r2SCAN meta-GGA run on AgPdSbO4 in Imma finished: bulk modulus = 120 GPa
r2SCAN+rVV10 run on SnGeS2 in Pmc21 finished: bulk modulus = 33 GPa